First-principles data

| formula | symmetry | case | method | remark | result |
|---|---|---|---|---|---|
| BaCaCdAsBi | #36 | - | PET-OMAD-S (machine-learned potential) | without LO-TO splitting | top optical phonon 213 cm⁻¹ |
| TaMo2S6 | - | neutral Mo vacancy (site 1 of 2) in a sheet, 27-atom cell, from the pure elements | MS-PBEl | doubtful: it includes the strain energy of another functional's geometry | defect formation energy 6.66 eV |
| half-Heusler TaIrGe | - | Ru_Ir, 1 in 8 | PET-OMat-S (machine-learned potential) | - | substitution energy 1.01 eV |
| Mg3Ni2In2 | #166 | - | PET-OMat-S (machine-learned potential) | - | lowest optical phonon at the zone centre (negative if imaginary) 71.92 cm⁻¹ |